formula & symmetry & case & theory & E_vac − E_VBM [eV] \\
\hline
KAuCl₄(100) slab & I4/mcm & 7.1 Å slab & PW91 & 6.83 \\